| Crystal | Space group | System | Functional | Remark | Result |
|---|---|---|---|---|---|
| AbbA/BaC-stacked HfSSe over GaSe (S, Hf and Se planes from the bottom up) | - | stacking listed bottom to top, anions in uppercase, layers strained to a common in-plane lattice constant | r2SCAN+rVV10 | not checked against measurements | distance from the top atomic plane of the lower layer to the bottom atomic plane of the upper layer 3.231 angstrom; potential step ΔV (upper minus lower vacuum) -90.1 mV; rigid-layer shear (C) mode frequency 11.4 cm⁻¹; interlayer breathing mode frequency in the rigid-layer approximation 26.1 cm⁻¹; interlayer charge transfer (electrons moved from the lower to the upper layer) 0.69 ×10¹² cm⁻² |
| HF attack on a Si(OH)F2-OSiH3 cluster representing SiO2 with Si–O bond rupture in aqueous medium | - | 4 extra explicit H2O, [etchant] = 1 M, associative pathway | r2SCAN-D4/SMD//B3LYP-D4 | this method missed its lab check; the change with temperature is unreliable | common logarithm of the transition-state theory (TST) rate per bond per second in 1 molar etchant at 80 °C 6.5 |
| amorphous In-Zn oxide (In:Zn = 2:1) | - | O atom (bonded to 3 In and 1 Zn; 3.25 Å from the defect) at an O vacancy holding two H (charge 0; as two H on metals; the missing O was bonded to 4 In; nearest metals In at 2.1 Å, In at 2.3 Å, In at 2.4 Å, In at 2.8 Å and Zn at 3.7 Å) | DFT-r2SCAN | such values missed their lab check; a learned potential made the glass | oxygen-17 quadrupolar coupling C_Q 2.67 MHz; quadrupolar asymmetry 0.53 |
| ZrN | Fm-3m | O migration by the interstitial mechanism | PBEsol on rescaled r2SCAN geometries | not checked against measurements | Em (3D diffusion, without ZPE) 2.43 eV; activation energy for three-dimensional migration including r2SCAN zero-point energy 2.39 eV |
| polar orthorhombic (Pca21) HfO2 with Sc on 6.25% of the cation sites and compensating vacancies on 1.56% of the O sites | - | (111) film at +1% biaxial strain, one quasi-random Hf30Sc2O63 cell, uniform polarization reversal through the tetragonal structure | r2SCAN+rVV10 | not checked against measurements; the tetragonal structure is distorted | polarization reversal barrier 62.8 meV per formula unit; E_reversed − E_initial (dopants fixed in place) 6.9 meV per formula unit; ferroelectric polarization Ps along c, half of the total reversal 2P_s 48.2 μC/cm²; out-of-plane spontaneous polarization 27.7 μC/cm² |
| beta-gallium oxide | - | defect pair of a tin-on-gallium substitution and a carbon-on-oxygen substitution (Sn_{Ga}–C_{O}), charge 0, spin 1/2, on the Ga site with 6 O at a mean 2.00 Å and the O site with 3 Ga at a mean 1.87 Å, about Cs symmetry, nucleus: O with 3 Ga at 1.84 to 1.96 Å, 2.75 Å from the atom with the most spin | DFT-HSE06 | this charge is never the stable one | isotropic hyperfine parameter a for ¹⁷O -31.3 MHz; electron–nuclear dipolar coupling constant T for ¹⁷O (A∥ = A_iso + 2T) -7.49 MHz; e²qQ/h for ¹⁷O 6.38 MHz; η_EFG 0.03; Voronoi spin population of the atom 0.051 electrons; s-projected spin magnetization within the atom's PAW sphere 0.004 electrons |
| amorphous SnO2 | - | one Ne atom, at one cell's lowest site, centred 2.35 Å from the nearest atom of the undisturbed glass, closest contact Ne to O 2.45 Å | r2SCAN+rVV10 | not checked against measurements; a learned potential made the glass | solution energy E_sol (gas-phase reference, negative = bound) 0.48 eV; ZPE correction to E_sol 0.04 eV |
| amorphous Co35Mo65 (a-Co35Mo65) | - | quenched melt, initial moments set parallel | LDA on PBEsol geometries | a learned potential made the glass | mean local moment magnitude 0.00 μ_B; maximum local moment size 0.06 μ_B |
| Na-doped KTaO3 perovskite (4 Na replacing K per 8 f.u.) | - | stress-free Pmm2 phase, one quasi-random configuration, a ≤ b ≤ c in the pseudocubic frame | r2SCAN+rVV10 | this method missed its lab check; functionals give different space groups; its force constants are noisier than usual; the soft mode is very sensitive to the pseudopotentials | a-axis soft-mode frequency 101 cm⁻¹; polar soft-mode frequency ωSM along b 64 cm⁻¹; c-axis soft-mode frequency 85 cm⁻¹; relative contribution of the soft mode to the lattice dielectric constant along a 0.83; relative contribution of the soft mode to the lattice dielectric constant along b 0.81; fractional soft-mode contribution to ε_ion along c 0.44 |
| monoclinic HfO2 | P21/c | vacancy on Hf's site, charge -4 | HSE06 (partly with r2SCAN force constants) + T-matrix | not checked against measurements; the defect's scattering is probably a little low; a charged defect's resonance can depend on the cell's size; the change in the bonds probably reaches beyond the atoms calculated; the host's anharmonic force constants fit less well than usual; a lower structure may have been missed; this charge state may not be the stable one | lowest phonon resonance frequency (sharp or broad resonance) in the scattering phase shifts 2.9 THz |
| clean Co(0001) | - | C atom (bonded to 3 H and C; 2.7 Å above the adsorbate-free surface's top heavy atom) of intact adsorbed AlEt3, θ = 1.19 nm⁻² | r2SCAN ΔSCF on r2SCAN+rVV10 geometries | its lab check passed, but had no case like this; partly dissociated, with a bond stretched by over 18%; at best metastable, as a reacted form is lower | C 1s BE (vs. EF, one-point calibration to experiment) 284.35 eV |
| bare (101) surface of anatase TiO2 | - | Si atom (bonded to 3 H and N; one of 3 alike) of intact adsorbed trisilylamine, θ = 0.86 nm⁻² | r2SCAN on r2SCAN+rVV10 geometries | at best metastable, as a reacted form is lower | ground-state Bader charge of Si 2.74 e; final-state Bader charge of Si, including the core-hole charge 2.12 e; number of electrons gained by the adsorbate on core-hole formation from Bader analysis, which overestimates the charge transfer 0.12; max–min spread in initial-state Si 2p3/2 chemical shifts among like atoms 0.29 eV |
| elementary step SiCl3N(C(CH3)(NCH3))(CH3)* → SiCl3* + Me-amd* on CoSi2(110) with mixed Co/Si termination | - | Me-amd: N,N'-dimethylacetamidinate | harmonic transition-state theory on optB88-vdW//rev-vdW-DF2 | the same calculation in rev-vdW-DF2 missed its lab check on barriers; the saddle is mainly another motion than the bond's breaking | lg(k_rev/s⁻¹) at 300 °C, site-normalised, unit coverages -8.1; base-10 logarithm of the reactive sticking coefficient at 300 °C -7.0 |
| 4H-silicon carbide | - | cadmium-on-silicon substitution (Cd_{Si}), 4H polytype, charge +1, spin 3/2, on the hexagonal site of Si, about C3v symmetry, nucleus: C with 4 Si at 1.88 to 1.89 Å, 2.88 Å from the atom with the most spin, mean of 3 alike, the higher in isotropic coupling's size of 2 such | DFT-HSE06 | - | A_iso(¹³C) 3.83 MHz; ¹³C anisotropic hyperfine parameter b (A∥ = a + 2b) 1.71 MHz; Voronoi spin population of the atom 0.045 electrons; s-projected spin magnetization within the atom's PAW sphere 0.002 electrons; integrated p spin density inside the atomic PAW sphere 0.027 electrons |
| Si0.5Ge0.5(100), with OH on each dimer's Si and H on its Ge, on alternate sides of the row | - | band of the Si-O stretch of O bonded to Hf and Si (mixed with the Hf-O stretch of O bonded to Hf and Si; one mode per cell) at the reacting site after the step O-H* + HfCl4 → O-HfCl3* + HCl, 1.2 nm² cell | r2SCAN+rVV10 | not checked against measurements; one random arrangement of the alloy; the product may have lower forms | IIR per cell (E ⊥ surface) 300 km/mol |
| BH adsorbed on Rh(100) | - | - | RPBE//rev-vdW-DF2 | the same calculation in rev-vdW-DF2 missed its lab check; some starts fell apart, so it may be short-lived | formation energy w.r.t. BH3(g) + H2(g) -2.07 eV |
| α-cristobalite SiO2(101) with 4.9 single silanols per nm² | - | O atom (in C2H6AlO; bonded to C and Al; accepting an H bond from O) of the adsorbed product of the step O-AlMe2* + N2O → O-AlMe(OMe)* + N2 (earlier: AlMe3 monomer binds at O-H and loses Me as CH4), coverage 0.61 per nm² | r2SCAN on r2SCAN+rVV10 geometries | the product may have lower forms | ground-state Bader charge of O -1.37 e; final-state Bader charge of O, including the core-hole charge -0.76 e; number of electrons gained by the adsorbate on core-hole formation from Bader analysis, which overestimates the charge transfer 0.12 |
| zinc-blende GaP | F-43m | O on P's site next to Si on Ga's site, charge +1, spin 1/2, about Cs symmetry, nucleus: Ga with 3 P at 2.33 to 2.36 Å, with the most spin, mean of 2 alike | r2SCAN on HSE06 geometries | this charge is never the stable one; the isotropic part lacks core polarization; in a test radical the isotropic part was over 25% off the all-electron value | ⁶⁹Ga isotropic hyperfine coupling 605 MHz; ⁶⁹Ga anisotropic hyperfine parameter b (A∥ = a + 2b) 53.7 MHz |
| an NbOI2-type monolayer of NbOFCl (F above, Cl below) | - | relaxed from a polar start | DFT (LDA) | not checked against measurements; it has no polar well | E_VBM − E_vac (top side) -6.588 eV; conduction band edge with respect to the vacuum level above the slab -6.329 eV |
| CH3CH(CH3)NH2(ads) → CH3CH(CH3)NH(ads) + H(ads) on Al-terminated NiAl(100) | - | - | r2SCAN+rVV10//rev-vdW-DF2 | the same calculation in rev-vdW-DF2 missed its lab check | Ea from the adsorbed reactant 0.92 eV; saddle-point energy with respect to the gaseous reactant -0.70 eV |
| a-InGaZnO4 obtained at a quenching rate of 270 K ps⁻¹ | - | hydroxyl's O at interstitial H (charge -1; with two electrons trapped on metals) | LAK ΔSCF on r2SCAN geometries | a learned potential made the glass; without the cell's charged background, about 0.2 eV higher per unit of positive charge; some sites may ionize in a larger cell; some sites aren't minima in HSE06; most sites include a lasting rearrangement of the glass; most sites are probably less stable than at charge +1 | mean O 1s binding energy of 34 sites minus that of all O atoms in the defect-free film 1.28 eV; lowest O 1s core-level shift among 34 sites, relative to the mean O 1s binding energy of the defect-free film 0.09 eV; O 1s chemical shift with respect to the average O 1s binding energy in the defect-free film, highest of 34 sites 2.25 eV; ΔBE(O 1s) vs. the defect-free film's O mean, avg. of the 6 sites bonded to 2 In + 1 Zn 1.05 eV |
| SiO2 on Si(001) (model 3) | - | Si dangling bond (backed by three Si, a centre of the Pb family) near the interface, 0.9 Å into the Si from interface 1, total charge 0, reaction: Si-F → bare Si + F in a nearby bond | HISS | one path at one site in one model; not checked against measurements | reaction energy 1.87 eV |
| AlAs | F-43m | Cu on Al's site at the As core of the 30° Shockley partial, Burgers vector 1/6⟨112⟩, line along ⟨110⟩, glide plane (111), core structure: glide set, with its core atoms paired along the line, one defect per 16.1 Å of line | DFT-r2SCAN | - | nearest-neighbour distance of Cu in the bulk, charge state -1 2.40 angstrom; Löwdin atomic charge on Cu in the bulk (q = -1) 0.82 e; Hirshfeld μ(Cu), bulk site, charge state -1 0.30 μ_B |
| amorphous In-Ga mixed oxide with a molar In-to-Ga ratio of 1:1 | - | O atom (bonded to 2 In and 1 Ga; 2.98 Å from the defect) at interstitial H (charge -1; as H on metal; nearest metals In at 1.8 Å, In at 2.2 Å, In at 2.5 Å, Ga at 3.0 Å and Ga at 3.2 Å) | DFT-r2SCAN | not checked against measurements; a learned potential made the glass; usually not the lowest form at this charge; without the cell's charged background, about 0.2 eV higher per unit of positive charge; with the core hole its sign may differ | O 1s XPS binding energy shift (initial-state approximation) referenced to the mean of all O sites in the defect-free film -0.35 eV; initial-state contribution to the O 1s binding energy shift, referenced to the same atom with no defect present -0.28 eV |